RPBE on r2SCAN+rVV10 geometries run on slab of Pca2_1 Hf₀.₅Zr₀.₅O₂(001) in contact on both sides with the Si face of short-circuited CoSi₂(001) electrodes, 8 cation planes thick, ordered alloy, fluorite-type CoSi2 strained to fit the film, abrupt single-domain model, polarization counted from cubic fluorite, with 1/2 O added for each outermost cation at its top interface (remark: not checked against measurements; the electrode is strained by up to 5.1%; such voltages were far off in lab checks, mostly with the wrong sign) finished: internal bias voltage at zero displacement field (top minus bottom electron barrier height) = 0.24 V
TASK on r2SCAN+rVV10 geometries run on ferroelectric orthorhombic (Pca2_1) Hf₀.₅Zr₀.₅O₂(111) sandwiched between short-circuited Ir(111) electrodes, 6 cation planes thick, ordered alloy, fcc Ir strained to fit the film, abrupt single-domain model, polarization counted from cubic fluorite, with 1/2 H added for each outermost cation at its top interface (remark: not checked against measurements; such voltages were far off in lab checks, mostly with the wrong sign) finished: internal bias voltage at zero displacement field (top minus bottom electron barrier height) = -0.07 V